r2SCAN gives C40 vanadium disilicide (remark: the magnetic order is undecided) a net magnetization of 0.06 Bohr magnetons per atom.
r2SCAN gives AgSiY (No. 189) a net magnetization of 0.00 Bohr magnetons per atom.
r2SCAN gives Ca2NdNi4 (R-3m, rhombohedral) (remark: 4f moments left out; the magnetic order is undecided) a net magnetization of 0.00 Bohr magnetons per atom.
r2SCAN+rVV10 gives CF<sub>2</sub>OTh<sub>2</sub> (No. 115) a net magnetization of 0.00 Bohr magnetons per atom.